PBE predicts that a S-on-N substitution (S_N) (next to 2 Ge and 1 Si) in GeSiN2O in Cm (1 in 12) has a lattice constant a of 5.649 Å, a b-axis length of 9.376 Å, a unit-cell parameter c of 5.079 Å, an average nearest-neighbor distance at the 3-coordinate dopant site of 2.278 Å and a ΔV_atom/V_atom of 2.526 %.